InAl2N3 in P3m1, uniaxial [0001] strain of -1.5%
functional: DD-RSH-CAM
computed energy band gap: 2.83 eV

Al5P4As in I-4m2, pressure: 1 GPa
functional: HSE06
computed energy band gap: 2.18 eV

Bi2WO6 in Aea2, at 8 GPa
functional: DD-PBE0+SOC
computed energy band gap: 2.89 eV

LaCu2Ge2 in I4/mmm
functional: LDA+U
computed energy band gap: 0.00 eV